Calculated properties

| Formula | Space group | Theory | Result |
|---|---|---|---|
| Li$_3$GeBO$_5$ | Pna2$_1$, orthorhombic | B3LYP | V/N 9.1 A^3/atom |
| BaIrAs2 | Cmcm | DFT (PBEsol) | theoretical density 8.99 g/cc; formation energy with respect to competing phases 8 meV/atom; N(E$_F$) 0.46 per eV per atom |